First-principles data

formula & symmetry & case & functional & remark & result \\
\hline
a-InGaZnO (In:Ga:Zn = 1:3:6) & - & H atom (neighbours Zn at 1.70 Å (which has 3 O), Zn at 1.71 Å (3 O); nearest O at 2.73 and 2.79 Å) at an O vacancy holding one H (charge 0; as H on metal; the missing O was bonded to 4 Zn; nearest metals Zn at 2.0 Å, Zn at 2.0 Å, Zn at 2.0 Å, Zn at 2.2 Å and Zn at 3.2 Å) & r2SCAN & not checked against measurements; a learned potential made the glass; it may ionize in a larger cell; this form is never the stable one in HSE06 & Fermi contact term of the ¹H hyperfine interaction 110 MHz; principal ¹H hyperfine coupling constant of least magnitude 106 MHz; principal hyperfine parameter Aii of ¹H (second largest in magnitude) 108 MHz; ¹H hyperfine interaction along the principal axis of strongest coupling 115 MHz \\
tetragonal (P42/nmc) ZrO2 co-doped with Y on 6.25% and Ga on 6.25% of the cation sites, with compensating vacancies on 3.12% of the O sites & - & 0 GPa, Zr28Y2Ga2O62 quasirandom supercell, single configuration & r2SCAN+rVV10 & this method missed its lab check & relative energy with respect to the ferroelectric Pca2_1 phase -31.3 meV per formula unit \\
Hf0.5Zr0.5O2 (polar orthorhombic Pca2₁) doped with Sc on 6.25% of the cation sublattice and charge-balanced by vacancies on 1.56% of O sites & - & fully relaxed, one Hf15Zr15Sc2O63 special quasirandom structure (SQS), single-domain, x_1 along the long axis and x_3 along P, with P referenced to fluorite & LDA & not checked against measurements & elastic stiffness constant C11 400 GPa; elastic stiffness constant C22 397 GPa; elastic stiffness constant C33 390 GPa; elastic stiffness constant C23 137 GPa; elastic stiffness constant C13 132 GPa; elastic stiffness constant C12 166 GPa \\
Al & No. 225 & strained along the (100) plane normal, no lateral cell relaxation & r2SCAN & - & ΔV/V0 at 18% tensile strain 18.0 %; ΔV/V0 at 21% tensile strain 21.0 % \\
clean Ru(0001) surface & - & reaction acetone → C3H5O* + H* (by C-H scission), lateral cell area: 1.01 nm² & optB88-vdW//r2SCAN+rVV10 & r2SCAN+rVV10 missed its lab check on barriers & transition-state energy relative to the adsorbed state 0.51 eV; ΔE‡ relative to the separated reactants -0.54 eV \\
Mo(110) with one threefold-site O atom per two top-layer Mo atoms (2×1 periodicity) & - & C atom (in C5MoO5; bonded to O and Mo, and to Mo of the surface) of reacted Mo(CO)6 (split into C5MoO5 (on Mo and O) and CO (on Mo)), adsorbed at a surface density of 0.89 × 10¹⁴ per cm² & PBEsol ΔSCF on r2SCAN+rVV10 geometries & not checked against measurements; other products may be lower & C 1s core-level shift (work function of the adsorbate-free surface added) with respect to C bound to O and Mo in gaseous molybdenum hexacarbonyl -2.50 eV \\
hafnon (HfSiO4) & - & Nb dopant on a Hf site & r2SCAN with HSE06 band edges & such peaks were too low in GaN; this method missed its lab check on levels & luminescence band maximum for radiative capture of a hole by the defect with charge 0 3.09 eV \\
the gas-phase dissociative ionization e⁻ + NiCp → Ni + Cp⁺ + 2 e⁻ & - & - & ωB97M-V//ωB97X-D3(BJ) & not checked against measurements; unsure, as CCSD(T) disagrees & Eth (thermochemical, 0 K) 11.25 eV \\
amorphous In-Ga-Zn oxide (In:Ga:Zn = 10:1:1) & - & O atom (neighbours Ga at 1.89 Å (which has 4 O), In at 2.14 Å (5 O), In at 2.26 Å (5 O), Zn at 2.28 Å (4 O); 2.5 Å from the defect) at an O vacancy holding one H (charge +1; as H on metal; the missing O was bonded to 2 In, 1 Ga and 1 Zn; nearest metals In at 2.1 Å, Zn at 2.2 Å, In at 2.2 Å, Ga at 2.4 Å and In at 3.6 Å) & r2SCAN ΔSCF & not checked against measurements; a learned potential made the glass; without the cell's charged background, about 0.2 eV higher per unit of positive charge & ΔEB(O 1s) with respect to the pristine-film O average 0.78 eV \\
diamond cubic Si & Fd-3m & interstitial C next to interstitial F, charge 0, spin 1/2, about Cs symmetry, nucleus: Si with 4 Si at 2.32 to 2.36 Å, 3.29 Å from the atom with the most spin, mean of 2 alike & PBEsol on HSE06 geometries & sensitive to the k-mesh; the isotropic part lacks core polarization & A_iso(²⁹Si) -19.3 MHz; anisotropic part b of the silicon-29 hyperfine interaction (where A∥ = a + 2b) -4.05 MHz \\
one H2S molecule on a suspended pristine bilayer of hexagonal SiO2 & - & at the equilibrium physisorption geometry & HSE06-D3(BJ) on r2SCAN+rVV10 geometries & - & calculated E_gap(Γ) for a sheet supercell of 84 atoms 4.97 eV \\
low-density a-InGaZnO4 (ρ = 5.24 g/cm³) & - & Ga atom (bonded to 4 O; 3.87 Å from the defect) at an O vacancy holding two H (charge 0; as two H on metals; the missing O was bonded to 2 In and 2 Zn; nearest metals In at 1.9 Å, In at 2.2 Å, Zn at 2.3 Å, Zn at 2.3 Å and Ga at 3.4 Å) & r2SCAN & not checked against measurements; a learned potential made the glass; with the core hole its sign may differ & ΔEB(Ga 1s, initial state) with respect to the pristine-film Ga average 0.02 eV; defect-induced initial-state shift in the Ga 1s binding energy of the same atom -0.04 eV \\